crystal; symmetry; functional; K_0 [GPa]
Os3Sc13Te8; P-4n2, tetragonal; r2SCAN+rVV10; 68
BaMo6O12; R-3, rhombohedral; r2SCAN; 110
CdIn2GeN4; Cmc21; r2SCAN; 148
AlAsHf; P4/nmm, tetragonal; PBEsol; 89